Calculated properties

GGA-PBEsol gives Cu5Zn2Al [I4/mmm] an electronic density of states near the Fermi level (within about 0.2 eV) of 0.270 states/eV per atom. EAM (force field) gives TiMoW4PtAl [Pm] a shear modulus (VRH average) of 102.3 GPa, an E_Hill of 271.1 GPa, a maximum phonon frequency at Γ (simulation cell) of 395.3 cm⁻¹, a mixing enthalpy with respect to Pmm2 TiMo5PtAl and Pmm2 TiW5PtAl of -0.201 meV per atom, a Poisson's ratio from the Hill-averaged bulk and shear moduli of 0.326 and a longitudinal acoustic velocity (polycrystalline average) of 5.382 km/s. GGA-PBEsol gives MgPtIn4 [I4/mcm] a softest optical mode frequency at q = 0 (negative if unstable) of 58.40 cm⁻¹. LDA gives a neutral La-on-Ag antisite in La5Ag2Zn [I4/mcm] (32-atom cell) an electronic density of states near the Fermi level (within about 0.4 eV) of 1.121 states/eV per atom. HSE06+D3 gives MgBrAt [C2/m] a theoretical smallest direct gap of 3.575 eV. vdW-DF-cx predicts that a substitutional As impurity at the Si site in SrAg2GeSi [I4mm] (1 in 5) has an electronic density of states near the Fermi level (within about 0.4 eV) of 0.296 states/eV per atom. PET-OMAD-S (machine-learned potential) gives Zr6RuPt2Si6 [Immm] a B_0 of 157 GPa. GGA-PBEsol gives a slab model of the (110) surface of MgAgBi (about 12 Å thick, with Cu for the outermost Ag) an avg. NN distance r_NN of 2.737 Å, a thickness between the outermost atoms of 9.700 Å and a substituent–host NN distance in the slab of 2.533 Å. PET-MAD-S 1.6 (machine-learned potential) predicts that a substitutional Ge impurity at the Sn site in Mg3RuPd2Sn3 [P-62m] (1 in 9) has a substitution energy E_sub of 0.06 eV. r²SCAN predicts that LaMnRhGe2 [I-4m2] has an electronic density of states near the Fermi level (within about 0.4 eV) of 0.509 states/eV per atom and a maximum spin magnetic moment on a single atom of 3.761 Bohr magnetons. r²SCAN gives InGa2Bi3 [P2/m] a mean interatomic distance between gallium and its 12 nearest neighbouring atoms of 3.390 Å. BEEF-vdW predicts that a neutral Cu vacancy in LaCuZnGa2 [I-4m2] (25-atom cell, from the pure elements) (remark: doubtful: it includes the strain energy of another functional's geometry) has a ΔE_f of 0.99 eV.